DFT results

SnSi11 (#115), +1% biaxial strain parallel to (001) by GFN1-xTB (tight binding) -> calculated direct gap E_g,dir 0.414 eV
VBiPb2O6 (#123), at 12 GPa by r²SCAN (remark: not the ground state; doubtful) -> electronic DOS g(E_F) 0.220 states/eV per atom
Hf2TiN2 (R3m) by PBE -> formation enthalpy -1.45 eV/atom
Sn2Ni4Sr (#140) by PBE -> maximum local spin moment 0.000 μ_B
Cu3SbSe4 (#160), at 4.5 GPa by PBE -> lattice parameter along the a axis 3.878 Å, unit-cell edge length c 40.39 Å, mass per unit volume 5.949 g/cm³, average distance from each atom to its closest neighbor 2.383 Å, shortest center-to-vertex distance in the Se coordination polyhedron 2.308 Å, longest Se–X distance (X = first-shell neighbor) 2.382 Å [measured: Cu3SbSe4 (I-42m) at ambient pressure: density = 6 g/cm³ (298 K, pycnometric)]
Sc2V2NiCu (P4/mmm) by PBEsol -> electronic DOS in a window of about ±0.2 eV centered on the Fermi energy 0.912 states/eV per atom
WMoTe4 (Cc) by rev-vdW-DF2 (remark: doubtful) -> electron effective mass m* 0.49 mₑ
Mn5MgS3Se3 (#156), -1.5% biaxial strain parallel to (10-10) by PBE -> maximum local spin moment 4.391 μ_B, ΔE vs. the undeformed cell 2.320 meV atom⁻¹, avg. in-plane stress (+ = tension) -0.969 GPa
Ge3Hf3N8 (#174), +1% biaxial strain parallel to (0001) by PET-OMat-S (machine-learned potential) -> ΔE vs. the undeformed cell 2.421 meV atom⁻¹, avg. in-plane stress (+ = tension) 2.591 GPa
W2Si3C5 (#119), (001) biaxial strain, ε_∥ = -3%, ε_⊥ = 0 by r²SCAN+rVV10 (remark: doubtful: the average over energy may be far from the value at the Fermi level itself, and can even change the other way) -> electronic DOS in a window of about ±0.2 eV centered on the Fermi energy 0.326 states/eV per atom
Al3Ag (#123), -1% biaxial strain parallel to (001) by PBE -> lowest Γ-point phonon frequency excluding acoustic modes (imaginary reported as negative) 69.59 cm⁻¹
TaNbP2 (Cm), +0.8% biaxial strain in the (010) plane by PBEsol -> atomic volume 15.7 Å³/atom